Calculated properties

CaCdF4 [P-3m1]; hybrid DFT (HSE06); calculated least direct gap 6.19 eV; calculated band gap with spin-orbit coupling 5.76 eV